Simulation summary

gas-phase reaction SnCl2(PMe3) → SnCl2 + PMe3 by ωB97M(2)//PBE0-D3(BJ) (remark: not checked against measurements) => bond-breaking enthalpy at 298 K 103.6 kJ mol⁻¹
gas-phase reaction IrCp(C2H4)2 → Ir(C2H4)2 + Cp by r2SCAN-D4//PBE0-D3(BJ) (remark: not checked against measurements) => bond-breaking enthalpy at 298 K 336.0 kJ mol⁻¹
gas-phase reaction Mo(OMe)5 → Mo(OMe)4 + OMe by PBE0-D3(BJ) (remark: not checked against measurements; a ground state's spin is unsure) => bond-breaking enthalpy at 298 K 297.8 kJ mol⁻¹, reaction entropy at a temperature of 298 K and a pressure of 1 bar 162 J/(mol K)
the gas-phase reaction Zr(nPr)(NMe2)3 → Zr(NMe2)3 + nPr by ωB97M(2)//PBE0-D3(BJ) (remark: not checked against measurements) => bond-breaking enthalpy at 298 K 292.8 kJ mol⁻¹
gas-phase reaction In(NH2)2(NMe2) → In(NH2)(NMe2) + NH2 by PBE0-D3(BJ) (remark: not checked against measurements) => bond-breaking enthalpy at 298 K 281.9 kJ mol⁻¹, reaction entropy at a temperature of 298 K and a pressure of 1 bar 159 J/(mol K)
gas-phase reaction GaF3(NHMe2) → GaF3 + HNMe2 by ωB97M-V//PBE0-D3(BJ) (remark: this method missed its lab check) => bond-breaking enthalpy at 298 K 176.0 kJ mol⁻¹, Gibbs free energy of reaction at 298 K and 1 bar 129 kJ mol⁻¹, Gibbs free energy of reaction at 500 K and 1 bar 96 kJ mol⁻¹, Gibbs free energy of reaction at 700 K and 1 bar 64 kJ mol⁻¹
the gas-phase reaction ZnH(OEt) → Zn(OEt) + H by ωB97M(2)//PBE0-D3(BJ) => bond-breaking enthalpy at 298 K 341.0 kJ mol⁻¹
gas-phase reaction TiCl3(OSiH3) → TiCl3 + OSiH3 by ωB97M(2)//PBE0-D3(BJ) (remark: not checked against measurements) => bond-breaking enthalpy at 298 K 464.9 kJ mol⁻¹
gas-phase reaction BBr3(AsH3) → BBr3 + AsH3 by r2SCAN-D4//PBE0-D3(BJ) (remark: this method missed its lab check) => bond-breaking enthalpy at 298 K 9.8 kJ mol⁻¹
gas-phase reaction Nb(OH)5 → Nb(OH)4 + OH by PBE0-D3(BJ) (remark: not checked against measurements) => bond-breaking enthalpy at 298 K 396.1 kJ mol⁻¹, reaction entropy at a temperature of 298 K and a pressure of 1 bar 157 J/(mol K)
gas-phase reaction GaH2(OH) → GaH2 + OH by r2SCAN-D4//PBE0-D3(BJ) (remark: not checked against measurements) => bond-breaking enthalpy at 298 K 439.4 kJ mol⁻¹
the gas-phase reaction ZnF → Zn + F by ωB97M(2)//PBE0-D3(BJ) => bond-breaking enthalpy at 298 K 287.0 kJ mol⁻¹
the gas-phase reaction Sb(OH)3 → Sb(OH)2 + OH by PBE0-D3(BJ) (remark: not checked against measurements) => bond-breaking enthalpy at 298 K 366.4 kJ mol⁻¹, reaction entropy at a temperature of 298 K and a pressure of 1 bar 156 J/(mol K)
gas-phase reaction In(OiPr) → In + OiPr by ωB97M(2)//PBE0-D3(BJ) (remark: not checked against measurements; spin-orbit coupling is treated only roughly) => bond-breaking enthalpy at 298 K 345.4 kJ mol⁻¹
the gas-phase reaction BH2(iBu) → BH2 + iBu by CCSD(T)//PBE0-D3(BJ) (remark: not checked against measurements) => bond-breaking enthalpy at 298 K 426.9 kJ mol⁻¹
gas-phase reaction TaCl5(SMe2) → TaCl5 + Me2S by CCSD(T)//PBE0-D3(BJ) (remark: not checked against measurements) => bond-breaking enthalpy at 298 K 91.0 kJ mol⁻¹
the gas-phase reaction In(OtBu)3 → In(OtBu)2 + OtBu by r2SCAN-D4//PBE0-D3(BJ) (remark: not checked against measurements) => bond-breaking enthalpy at 298 K 279.8 kJ mol⁻¹
the gas-phase reaction MoCl5(NHMe) → MoCl5 + NHMe by r2SCAN-D4//PBE0-D3(BJ) (remark: not checked against measurements) => bond-breaking enthalpy at 298 K 158.6 kJ mol⁻¹
gas-phase reaction GaEt3(PMe3) → GaEt3 + PMe3 by r2SCAN-D4//PBE0-D3(BJ) (remark: this method missed its lab check) => bond-breaking enthalpy at 298 K 83.5 kJ mol⁻¹
the gas-phase reaction Ru(C6H6)(C4H6) → Ru(C6H6) + butadiene, C4H6: butadiene by ωB97M-V//PBE0-D3(BJ) (remark: not checked against measurements; unsure, as CCSD(T) disagrees) => bond-breaking enthalpy at 298 K 332.0 kJ mol⁻¹, Gibbs free energy of reaction at 298 K and 1 bar 273 kJ mol⁻¹, Gibbs free energy of reaction at 500 K and 1 bar 231 kJ mol⁻¹, Gibbs free energy of reaction at 700 K and 1 bar 191 kJ mol⁻¹
gas-phase reaction HfPh(OMe)3 → Hf(OMe)3 + Ph by PBE0-D3(BJ) (remark: not checked against measurements) => bond-breaking enthalpy at 298 K 349.7 kJ mol⁻¹, reaction entropy at a temperature of 298 K and a pressure of 1 bar 196 J/(mol K)
gas-phase reaction Hf(OH) → Hf + OH by ωB97M-V//PBE0-D3(BJ) (remark: not checked against measurements; spin-orbit coupling is treated only roughly) => bond-breaking enthalpy at 298 K 527.2 kJ mol⁻¹, Gibbs free energy of reaction at 298 K and 1 bar 496 kJ mol⁻¹, Gibbs free energy of reaction at 500 K and 1 bar 474 kJ mol⁻¹, Gibbs free energy of reaction at 700 K and 1 bar 452 kJ mol⁻¹
gas-phase reaction CHI3 → CHI2 + I by PBE0-D3(BJ) => bond-breaking enthalpy at 298 K 178.0 kJ mol⁻¹, reaction entropy at a temperature of 298 K and a pressure of 1 bar 146 J/(mol K)
the gas-phase reaction SiMe3(CH2SiMe3) → SiMe3 + CH2SiMe3 by CCSD(T)//PBE0-D3(BJ) => bond-breaking enthalpy at 298 K 384.2 kJ mol⁻¹
gas-phase reaction SeH(nPr) → SeH + nPr by PBE0-D3(BJ) => bond-breaking enthalpy at 298 K 258.6 kJ mol⁻¹, reaction entropy at a temperature of 298 K and a pressure of 1 bar 156 J/(mol K)
gas-phase reaction CuCp(OH2) → CuCp + H2O by r2SCAN-D4//PBE0-D3(BJ) (remark: this method missed its lab check) => bond-breaking enthalpy at 298 K 103.7 kJ mol⁻¹
gas-phase reaction SbH2(tBu) → SbH2 + tBu by ωB97M(2)//PBE0-D3(BJ) => bond-breaking enthalpy at 298 K 214.7 kJ mol⁻¹
the gas-phase reaction AlH3(NMe3) → AlH3 + NMe3 by ωB97M(2)//PBE0-D3(BJ) (remark: this method missed its lab check) => bond-breaking enthalpy at 298 K 137.0 kJ mol⁻¹
gas-phase reaction ReI3 → ReI2 + I by ωB97M(2)//PBE0-D3(BJ) => bond-breaking enthalpy at 298 K 210.2 kJ mol⁻¹
gas-phase reaction InBr3(NHMe2) → InBr3 + HNMe2 by CCSD(T)//PBE0-D3(BJ) => bond-breaking enthalpy at 298 K 142.8 kJ mol⁻¹
gas-phase reaction Hf(NMe2)2 → Hf(NMe2) + NMe2 by ωB97M(2)//PBE0-D3(BJ) (remark: not checked against measurements) => bond-breaking enthalpy at 298 K 402.4 kJ mol⁻¹
gas-phase reaction NbCl4(NCO) → NbCl4 + NCO by r2SCAN-D4//PBE0-D3(BJ) (remark: not checked against measurements) => bond-breaking enthalpy at 298 K 320.1 kJ mol⁻¹